Static dielectric constant: calculated and measured

rock-salt SrS (Fm-3m)
- experiment: 9.4
- calculated, B3LYP: 11.2
- calculated, DFT-PBE: 11.9
- calculated, DFT-PBEsol: 11.5
- calculated, PBE0: 10.6
- calculated, DFT-r2SCAN: 10.48
- calculated, DFT (LDA): 11.24
- calculated, PBE+D3: 11.1
- calculated, r2SCANh: 10.2

Ca3SnSi2O9 (P21/c)
- experiment: 8.4 (ceramic, microwave frequency, sintered at 1400 C)
- calculated, DFT-r2SCAN: 9.47

LBO (LiB3O5) (Pna21)
- experiment: 7 (single crystal, along y, 298 K, at 1 kHz, approximate, loss 0.05)
- experiment: 10 (single crystal, along x, 298 K, at 1 kHz, approximate, loss 0.1)
- calculated, DFT-r2SCAN: 5.55
- calculated, r2SCANh: 5.5

monocelsian (BaAl2Si2O8)
- experiment: 6.5 (celsian, ceramic)
- calculated, DFT-r2SCAN: 7.25
- calculated, DFT-HSE06: 7.4